HSE06 run on tetragonal TaRu5Al4 (P4/mmm) finished: ΔHf = -0.86 eV/atom
PBEsol run on orthorhombic Ti2N (Pmmn) (remark: without LO-TO splitting) finished: maximum zone-center phonon frequency (no LO-TO splitting) = 648 cm^-1
PET-MAD-S 1.6 (machine-learned potential) run on cubic BaZrO3, shear strain of +4.5% between the [110] and [001] directions finished: strain energy Es = 8.158 meV/atom, σ_shear = 3.914 GPa
r2SCAN run on monoclinic In2TaNbO8 (P2), (010) biaxial strain, ε = -1.5% finished: mean atomic volume = 11.9 Å^3/atom
rVV10 run on monoclinic HfZrSnS6 (Cm), (001) biaxial strain, ε = +2% finished: strain energy Es = 7.918 meV/atom, average in-plane stress (tensile positive) = 2.632 GPa
SevenNet-l3i5 (machine-learned potential) run on tetragonal SrCaZnN2 (I4mm) finished: polycrystalline shear modulus in the Voigt-Reuss-Hill approximation = 31.32 GPa, aggregate Young's modulus Y (VRH) = 81.10 GPa, elastic modulus C11 = 113.8 GPa, elastic modulus C12 = 33.07 GPa, elastic modulus C13 = 39.79 GPa, elastic modulus C33 = 144.7 GPa
MACE-MPA-0 (machine-learned potential) run on hexagonal CsZnAs (P-6m2) (remark: without LO-TO splitting) finished: maximum zone-center phonon frequency (no LO-TO splitting) = 194 cm^-1
HSE06 run on Ga2S3 (I41md) finished: calculated lowest direct band-gap energy E_dir = 3.751 eV; vs observed: Ga2S3 (Cc): band gap 3.2 eV